wurtzite aluminum nitride [#186], C-for-Al substitution (C_Al), charge +2, Cs symmetry, atom: the defect's C, with 3 N as neighbours by r2SCAN -> ωE (stiffest axis, all other atoms clamped) 952 cm⁻¹, Einstein wavenumber along the intermediate principal axis (all other atoms fixed) 948 cm⁻¹, single-atom vibrational frequency in the softest direction with all other atoms frozen 740 cm⁻¹
β-Si3N4(0001) (NH2: 6.0 nm⁻², NH: 6.0 nm⁻²), band of the antisymmetric N-H stretch of hydrogen-bonded NH2 bonded to Hf and Si (one mode per cell) at the reacting site before the step N-H* + N-HfCl3* → (N)2HfCl2* + HCl (earlier: HfCl4 binds at N-H and loses Cl as HCl), simulation cell of 1.5 nm² by PBEsol (remark: not checked against measurements) -> per-cell infrared absorption intensity for light polarized normal to the surface 41 km/mol
orthorhombic antipolar HfO2 (space group No. 61, Pbca) containing neodymium on 6.25% of its cation sites and charge-balancing oxygen vacancies on 1.56% of its O sites, in-plane lattice fixed to the polar phase's (001) plane at 0% biaxial strain, most stable orientation of this phase, one Hf30Nd2O63 special quasirandom structure by LDA (remark: not checked against measurements) -> pseudocubic lattice parameter, shortest axis 5.000 angstrom, intermediate pseudocubic lattice constant 5.032 angstrom, longest pseudocubic lattice constant 5.206 angstrom
hexagonal La2O3(0001) hydroxylated to 10.0 OH groups/nm², surface O atom (bonded to H and 2 La, and to Zr of the adsorbate; donating an H bond to O; 0.1 Å above the adsorbate-free surface's top heavy atom) beside the adsorbed product of the step O-H* + Zr(NEtMe)4 → O-Zr(NEtMe)3* + HNEtMe, coverage = 0.83/nm2 by r2SCAN+rVV10 (remark: one of several forms of this termination; the surface is metastable, as it has a lower form; the product may have lower forms) -> O–H bond length 0.96 angstrom, minimum bond distance r_min(O–La) 2.53 angstrom, maximum O–La bond length 2.68 angstrom, interatomic distance of the O-Zr bond (substrate to adsorbate) 2.22 angstrom, H···acceptor distance of the hydrogen bond donated to O 2.21 angstrom
elementary step MoOCl3* → MoOCl2* + Cl* on O-covered Mo(110) with 10.7 preadsorbed O atoms per nm², A = 1.12 nm² by r2SCAN+rVV10//rev-vdW-DF2 (remark: the same calculation in rev-vdW-DF2 missed its lab check on clean surfaces' barriers; the layer has a lower arrangement that the search missed; the layer rearranges into a higher form than its reference, and a lower one may exist) -> ETS − E(gas-phase reactant) -3.06 eV, ΔETS relative to the clean surface (gas-phase reference for both) 2.51 eV
zinc-blende ZnSe [F-43m], Ba on Zn's site by r2SCAN -> Q_Bader(Ba), q = 0 1.37 e
initially clean asymmetric-dimer Si(100)-p(2×2) with H added to a coverage of 3.4 × 10¹⁴ atoms/cm², recoil ejection of H from the surface, H recoil perpendicular to and away from the surface, outermost site, 1 H–Si surface bond, cell area 1.18 nm², 0 K by RPBE on r2SCAN geometries (remark: the same calculation in r2SCAN missed its lab check on differences between elements' cohesive energies) -> neutral H removal energy at frozen geometry 3.34 eV
amorphous In-Zn oxide (In:Zn = 1:5), Zn atom (neighbours O at 1.97, 2.01 and 2.03 Å; H at 1.67 Å; nearest metal Zn at 2.67 Å; 1.67 Å from the defect) at an O vacancy holding one H (charge +1; as H on metal; the missing O was bonded to 4 Zn; nearest metals Zn at 1.9 Å, Zn at 2.0 Å, Zn at 2.2 Å, Zn at 2.3 Å and Zn at 2.7 Å) by r2SCAN ΔSCF (remark: not checked against measurements; a learned potential made the glass; without the cell's charged background, about 0.2 eV higher per unit of positive charge) -> ΔEB(Zn 2p) with respect to the pristine-film Zn average 0.35 eV
monoclinic hafnia [#14], Nb-for-Hf substitution paired with a Sn-for-Hf substitution (Nb_Hf–Sn_Hf), charge -2, spin 1/2, about C1 symmetry, nucleus: O with 3 Hf at 2.07 to 2.32 Å and 1 Nb at 2.27 Å, 2.27 Å from the atom with the most spin by DD-PBE0 on HSE06 geometries -> ¹⁷O Fermi contact term -0.50 MHz, ¹⁷O dipolar hyperfine coupling T (A∥ = a_iso + 2T) -3.32 MHz, atomic spin population (Voronoi partitioning) 0.031 electrons
O-site vacancy in amorphous quaternary In–Ga–Zn–O, In:Ga:Zn = 3:1:1 by HISS + transition-state theory with r2SCAN prefactors (remark: a learned potential made the glass; not checked against measurements) -> standard deviation over samples of the activation energy of the defect's diffusivity at charge +2, 100 to 400 °C 0.27 eV
α-Al2O3 [R-3c], Ir on Al's site, charge -1, spin 1/2, about C1 symmetry by HSE06 -> combined contribution of all aluminum atoms to the net spin magnetisation 0.00 electrons, combined contribution of all iridium atoms to the net spin magnetisation 0.73 electrons, combined contribution of all oxygen atoms to the net spin magnetisation 0.27 electrons
4H-SiC [P63mc], Be on Si's site next to Be on Si's site, 4H polytype, charge -1, spin 1/2, on the hexagonal site of Si and the hexagonal site of Si, about C1 symmetry, nucleus: Be with 3 C at 1.73 to 1.89 Å, part of the defect, 2.17 Å from the atom with the most spin by HSE06 -> ⁹Be Fermi contact parameter 3.65 MHz, axial component b of the beryllium-9 hyperfine tensor (A∥ = A_iso + 2b) -1.79 MHz, ⁹Be nuclear quadrupolar coupling constant CQ 1.38 MHz, EFG asymmetry parameter η 0.77, atomic spin population (Voronoi partitioning) 0.071 electrons, spin-up minus spin-down s occupation in the atom's PAW sphere -0.002 electrons
lone Mo adatom at a square-microfaceted A step on Re(0001) by transition-state theory on RPBE with r2SCAN+rVV10's prefactor (remark: the same calculation in r2SCAN+rVV10 missed its lab check on barriers) -> hop-over (roll-over) step-descent rate per path at 25 °C 5.9e-06 s⁻¹, hop-over (roll-over) step-descent rate per path at 100 °C 0.022 s⁻¹, hop-over (roll-over) step-descent rate per path at 250 °C 260 s⁻¹, hop-over (roll-over) step-descent rate per path at 400 °C 48000 s⁻¹
saddle point for N migration into the Al/Ru-terminated (110) surface of RuAl, θ_N = 5.3 nm⁻² (4 atoms/cell), least-bound adatom between its lowest on-surface minimum and its lowest subsurface minimum at depth ≤ 2.15 Å, rest of the adlayer still adsorbed by rev-vdW-DF2 -> vertical offset of N above the highest atoms of the clean substrate -0.28 angstrom, closest nitrogen–aluminum contact distance 1.87 angstrom, closest nitrogen–ruthenium contact distance 1.91 angstrom, r(N···N) to the closest other N in the layer 3.37 angstrom, net Bader charge of N -1.62 e
Si3H8(ads) → SiH3SiH2SiH2(ads) + H(ads) on Si-terminated PtSi(011), axes b < a < c, at an Si precoverage of 15.8 nm⁻², A = 1.58 nm² by RPBE//rev-vdW-DF2 (remark: the search may have missed a lower arrangement of the layer) -> ETS − E(gas-phase reactant) 1.06 eV
rocksalt ZnO with 1 Zn replaced by Be in a supercell of 16 formula units, R3m structure at its equilibrium lattice parameters by DD-PBE0 on r2SCAN+rVV10 geometries (remark: not checked against measurements) -> computed energy gap 3.0 eV
gaseous BMe3(thf), name: trimethyl(tetrahydrofuran)boron by G0W0@ωB97X-D3(BJ)//ωB97X-D3(BJ) -> electron binding energy of occupied level 13, numbered downward from the highest with degenerate levels taken together 15.7 eV, electron binding energy of occupied level 14, numbered downward from the highest with degenerate levels taken together 15.8 eV, electron binding energy of occupied level 15, numbered downward from the highest with degenerate levels taken together 17.7 eV, electron binding energy of occupied level 16, numbered downward from the highest with degenerate levels taken together 18.0 eV
diffusion of the pair of substitutional F and a vacancy on N sites along the Σ3 (111)[1-10] symmetric tilt grain boundary in rock-salt TiN by PBEsol (remark: not checked against measurements) -> migration barrier along [1-10] 2.94 eV, migration barrier along [11-2] 2.94 eV, minimum migration barrier over directions, relative to the bulk value 0.03 eV, migration barrier in the easiest direction minus the bulk's, plus the segregation energy -0.26 eV
amorphous oxide of Ga and Zn in the atomic ratio 1:1, Ga atom (with a share of the trapped electrons; neighbours O at 1.85, 1.97 and 2.00 Å; nearest metal Zn at 2.40 Å; 1.68 Å from the defect) at an O vacancy (charge 0; the missing O was bonded to 2 Ga and 1 Zn; nearest metals Zn at 1.4 Å, Ga at 1.7 Å, Ga at 3.0 Å, Ga at 3.1 Å and Ga at 3.4 Å) by HSE06 on r2SCAN geometries (remark: such values missed their lab check; a learned potential made the glass) -> gallium-71 quadrupolar coupling C_Q -31.2 MHz, EFG asymmetry parameter η 0.45
amorphous oxide of Ga and Zn in the atomic ratio 1:5, Zn atom (neighbours O at 1.93, 1.94 and 1.95 Å; H at 1.68 Å; nearest metal Ga at 2.82 Å; 1.68 Å from the defect) at an O vacancy with one H 2.1 Å away (charge -1; as H on metal; the missing O was bonded to 1 Ga and 2 Zn; the metals nearest to the vacant site are Ga at 1.4 Å, Zn at 1.7 Å, Zn at 1.7 Å, Zn at 2.9 Å and Ga at 3.2 Å) by r2SCAN ΔSCF (remark: not checked against measurements; a learned potential made the glass; metals trap two of the electrons, and in HSE06 such forms are almost never as stable as charge +1; without the cell's charged background, about 0.2 eV higher per unit of positive charge) -> ΔEB(Zn 2p) with respect to the pristine-film Zn average -0.25 eV
dmpd adsorbed on Ru(10-15) precovered with 13.3 O per nm², 1.35 nm² cell, dmpd: 2,4-dimethylpentadienyl by r2SCAN+rVV10//rev-vdW-DF2 (remark: the same calculation in rev-vdW-DF2 missed its lab check on clean surfaces; the layer rearranges into a higher form than its reference, and a lower one may exist; the search may have missed a lower arrangement of the layer) -> ΔE_form (ref. CH4(g) and H2(g)) 6.58 eV, weakening of adsorption relative to the clean surface (positive if weaker) 3.04 eV
SiH2CH3 surface species on C54-TiSi2(131) with Si and Ti in the outermost layer (axis lengths a < b < c) by rev-vdW-DF2 (remark: this method missed its lab check) -> formation energy referenced to gas-phase CH4, SiH4 and H2 -1.29 eV
the reaction RhCl(PF3)2* → RhCl(PF3)* + PF3* on Rh(211) by harmonic transition-state theory on rev-vdW-DF2 (remark: this method missed its lab check on barriers; a bond is so stretched that an adsorbate may be little more than its pieces; it probably has a faster way to split; no saddle, as the path falls straight to the products) -> log10 of the forward rate coefficient in s⁻¹ at 200 °C 10.6, log10 of the forward rate coefficient in s⁻¹ at 300 °C 10.9, log10 of the forward rate coefficient in s⁻¹ at 400 °C 11.2
interfacial O-vacancy–2F complex at the Al2O3/In0.5Ga0.5As(001) interface with As termination, located 1.0 Å into the amorphous Al2O3 film from interface 1, the upper As-terminated (001) In0.5Ga0.5As surface by HISS (remark: one site in one model; shallow levels aren't counted) -> charge state with the lowest formation energy at every Fermi level in the In0.5Ga0.5As gap 0.00 e
a shorted capacitor of polar (Pca21) Hf0.5Zr0.5O2 (001) between Mo(110) electrodes, 8 cation planes thick, ordered alloy, bcc Mo strained to fit the film, abrupt single-domain model, polarization counted from cubic fluorite, with 1/2 H added for each outermost cation at its top interface, polarized away from the top interface by TASK on r2SCAN+rVV10 geometries (remark: not checked against measurements) -> out-of-plane electric field in the film (negative when opposite to the polarization) 0.0 MV/cm
reaction SiH2Cl2* → SiH2Cl* + Cl* on Si-terminated MnP-type RhSi(011) (axes b < a < c) precovered with 8.8 Cl per nm², A = 1.58 nm² by harmonic transition-state theory on r2SCAN+rVV10//rev-vdW-DF2 (remark: the same calculation in rev-vdW-DF2 missed its lab check on clean surfaces' barriers) -> log10 of the forward rate coefficient in s⁻¹ at 200 °C -7.9, log10 of the forward rate coefficient in s⁻¹ at 300 °C -4.5, log10 of the forward rate coefficient in s⁻¹ at 400 °C -2.1, log10 of the reactive sticking coefficient at 300 °C, neglecting site blocking by the layer -17.7
amorphous In-Ga oxide (In:Ga = 1:5), O atom (bonded to 2 In and 1 Ga; 2.80 Å from the defect) at an O vacancy holding one H (charge -1; as H on metal; the missing O was bonded to 1 In and 2 Ga; nearest metals Ga at 1.3 Å, Ga at 1.8 Å, In at 2.4 Å, Ga at 3.1 Å and Ga at 3.6 Å) by r2SCAN (remark: such values missed their lab check; a learned potential made the glass; the structure isn't a minimum in HSE06; it may ionize in a larger cell; metals trap two of the electrons, and in HSE06 such forms are almost never as stable as charge +1) -> nuclear quadrupole coupling constant C_Q of ¹⁷O 5.99 MHz, EFG asymmetry parameter η 0.49
amorphous oxide of In and Zn in the atomic ratio 5:1, O atom (of a hydroxyl; neighbours In at 2.26 Å (which has 6 O), In at 2.30 Å (5 O), In at 2.33 Å (6 O); H at 1.007 Å; 1.01 Å from the defect) at interstitial H (charge +1; as a hydroxyl; nearest metals In at 2.6 Å, In at 2.7 Å, In at 2.8 Å, In at 2.9 Å and In at 3.0 Å), broadened by 1 eV, energy scale aligned to the experimental peak of ZnO by LAK with a full core hole on r2SCAN geometries (remark: not checked against measurements; a learned potential made the glass) -> X-ray absorption cross-section σ at O K-edge peak 1 of 3 0.85 Mb, O K-edge absorption cross section at the 2nd of 3 peaks 1.22 Mb, absolute height of the 3rd of 3 oxygen K-edge absorption peaks 0.35 Mb
transition state in the aqueous oxidation of the Si-Si bond of SiH3-SiH3 (a cluster model of silicon) by Br2, 3 further explicit waters, etchant at 1 mol/L, one-step oxidation; at this point: Si-O forms, Si-Br forms, Si-Si breaks and Br-Br breaks by B3LYP-D4/C-PCM -> Si-Si bond distance (bond to the leaving group) 2.458 angstrom, absolute value of the imaginary frequency 91 cm⁻¹, forming Si–O bond distance 2.125 angstrom, ∠(forming bond, bond to LG) 177 degrees
V_As near the interface of coherently strained Al0.25Ga0.75As on GaAs(001), interface 1, 6.4 Å into GaAs, 4×Ga coordination by HSE06 (remark: one site in one model; the defect moves or rebonds away from this site; this method missed its lab check) -> isotropic 69Ga hyperfine splitting constant of the atom bearing the most spin density, in the -2 charge state -152.0 MHz
reaction of B(CH3)3 with HBr to form BBr(CH3)2 and CH4 in the gas phase by ωB97X-D3(BJ) -> newly formed B–Br bond distance in product 1 1.94 angstrom, B-Br Mayer BO (bond formed, product 1) 1.27, Hirshfeld charge of B in the first product 0.18 e, newly formed H–C bond distance in product 2 1.10 angstrom, second-product Mayer bond order for the newly created H–C bond 1.00
rutile titanium dioxide [#136], Ir-for-Ti substitution (Ir_Ti), charge +3, spin 1, about D2h symmetry, nucleus: O with 1 Ir at 1.88 Å and 2 Ti at 2.09 Å, 1.88 Å from the atom with the most spin, mean of 4 alike by DD-PBE0 on HSE06 geometries (remark: the ground state is unsure) -> ¹⁷O Fermi contact term -6.85 MHz, ¹⁷O dipolar hyperfine coupling T (A∥ = a_iso + 2T) 10.3 MHz, ¹⁷O CQ -3.30 MHz, atomic spin population (Voronoi partitioning) 0.243 electrons